cubic Rb2TeCl6 (110) on a tetragonal CuInSe2 (110) substrate | r²SCAN+rVV10 | work of separation: 0.359 J/m² | shortest distance across: 2.28 Å | interface dipole: -0.660 eV
Cmce Ga(001) on Pm-3m TiIr3(110), fit 3 | r²SCAN+rVV10 | work of separation: 4.46 J/m² | shortest distance across: 2.51 Å | contact potential: -0.550 eV
α-Ti3SiC2 (0001) on a tetragonal CuAlS2 (101) substrate | r²SCAN+rVV10 (remark: this method failed a lab check: work of separation) | work of separation: 2.61 J/m²
cubic Sc2O3 (100) on an orthorhombic AlGaN2 (010) [wurtzite (10-10)] substrate | r²SCAN+rVV10 | work of separation: 1.11 J/m² | shortest distance across: 1.80 Å | interface dipole: -0.0995 eV
P63/mcm Zr5Al3C(10-10) on Pbam Bi2Al4O9(100) | r²SCAN+rVV10 (remark: this method failed a lab check: work of separation) | work of separation: 3.20 J/m²
cubic CdS (110) on a cubic TiNiSn (110) substrate | r²SCAN+rVV10 | work of separation: 2.12 J/m² | shortest distance across: 2.23 Å | interface dipole: 0.309 eV
tetragonal Mo2N (001) on a cubic ScNiSb (100) substrate | r²SCAN+rVV10 (remark: this method failed a lab check: work of separation) | work of separation: 2.66 J/m²
hcp Er (10-10) on an orthorhombic WP2 (010) substrate | r²SCAN+rVV10 | work of separation: 3.16 J/m² | shortest distance across: 2.56 Å | contact potential: -1.48 eV
Pd (111)/ZnGa2O4 (001) interface | r²SCAN+rVV10 (remark: this method failed a lab check: a work of adhesion's change between two substrates) | work of separation: 1.39 J/m² | work of adhesion (at most twice the metal's surface energy): 1.39 J/m² | contact angle: 105 degrees
cubic PtP2 (110) on a cubic CdS (110) substrate, fit 2 | r²SCAN+rVV10 | work of separation: 1.23 J/m² | shortest distance across: 2.47 Å | interface dipole: 0.109 eV
cubic Laves phase NdMg2 (111) on a cuprite Cu2O (111) substrate | r²SCAN+rVV10 (remark: this method failed a lab check: work of separation) | work of separation: 2.81 J/m²
body-centered cubic Ta (110) on a tetragonal LuPO4 (110) substrate | r²SCAN+rVV10 (remark: this method failed a lab check: work of separation) | work of separation: 1.49 J/m²
monoclinic Cu2SiS3 (010) on a cubic K2O (110) substrate | r²SCAN+rVV10 | work of separation: 1.56 J/m² | shortest distance across: 1.59 Å | interface dipole: 2.57 eV
R3m Sb2TeSe2(0001) on C2/c SrAl4O7(100) | r²SCAN+rVV10 | work of separation: 0.318 J/m² | shortest distance across: 3.08 Å | interface dipole: 0.0773 eV
bcc Cs (111) on a fcc Cu (111) substrate | r²SCAN+rVV10 | work of separation: 1.06 J/m² | shortest distance across: 3.16 Å | contact potential: -2.93 eV
P-3m1 CaMg2Bi2(0001) on R3m InSe(0001) | r²SCAN+rVV10 | work of separation: 0.344 J/m² | shortest distance across: 2.98 Å | interface dipole: -0.556 eV
tetragonal MgF2 (110) on an orthorhombic BaMgF4 (010) substrate | r²SCAN+rVV10 | work of separation: 0.587 J/m² | shortest distance across: 2.02 Å | interface dipole: 2.11 eV
face-centered cubic Pd (111) on a chalcopyrite CuAlTe2 (110) substrate | r²SCAN+rVV10 (remark: this method failed a lab check: work of separation) | work of separation: 2.12 J/m²
A15 Nb3Au (100) on a monoclinic Pd7Se2 (10-1) substrate | r²SCAN+rVV10 | work of separation: 3.98 J/m² | shortest distance across: 2.58 Å | contact potential: -1.05 eV
cubic GaAs (110) on a tetragonal BaTiO3 (110) substrate | r²SCAN+rVV10 | work of separation: 1.17 J/m² | shortest distance across: 1.95 Å | interface dipole: 1.60 eV
body-centered cubic Mo (110) on an orthorhombic TiGe2 (010) substrate, fit 3 | r²SCAN+rVV10 | work of separation: 3.50 J/m² | shortest distance across: 2.47 Å | contact potential: 0.201 eV
Cu (001)/N-terminated Ta2N (11−21) interface | r²SCAN+rVV10 | work of separation: 2.27 J/m² | work of adhesion (at most twice the metal's surface energy): 2.27 J/m² | contact angle: 82.9 degrees | spacing: 1.50 Å
P6/mmm BaAg5(10-10) on Fm-3m TiN(100) | r²SCAN+rVV10 | work of separation: 1.14 J/m² | shortest distance across: 2.40 Å | contact potential: 1.35 eV
hexagonal Cr2AlC (0001) on a cubic ZnS (111)A substrate | r²SCAN+rVV10 (remark: this method failed a lab check: work of separation) | work of separation: 1.91 J/m²
hexagonal Ru (10-10) on a rhombohedral CaCO3 (10-14) substrate | r²SCAN+rVV10 (remark: this method failed a lab check: work of separation) | work of separation: 0.931 J/m²
orthorhombic HfGeTe4 (010) on a tetragonal CuInS2 (110) substrate | r²SCAN+rVV10 | work of separation: 0.339 J/m² | shortest distance across: 3.01 Å | interface dipole: -0.545 eV
hexagonal AlN (10-10) on a CrVO4-type InVO4 (011) substrate | r²SCAN+rVV10 | work of separation: 1.85 J/m² | shortest distance across: 1.71 Å | interface dipole: -1.83 eV
Fm-3m BaSe(100) on Fd-3m Ge(111) | r²SCAN+rVV10 | work of separation: 0.757 J/m² | shortest distance across: 2.58 Å | interface dipole: -1.89 eV
Fm-3m CaO(100) on Pbca ZnAs(100) | r²SCAN+rVV10 | work of separation: 0.384 J/m² | shortest distance across: 2.90 Å | interface dipole: -0.702 eV
P-6m2 MoP(10-10) on P2/c ScTaO4(010) | r²SCAN+rVV10 (remark: this method failed a lab check: work of separation) | work of separation: 0.530 J/m²
Pm-3m PbTiO3(110) on R-3m NaInSe2(10-14) | r²SCAN+rVV10 | work of separation: 0.776 J/m² | shortest distance across: 2.22 Å | interface dipole: -0.329 eV
Fd-3m Bi2Ir2O7(111) on P-3m1 La2O2S(0001) | r²SCAN+rVV10 (remark: this method failed a lab check: work of separation) | work of separation: 1.05 J/m²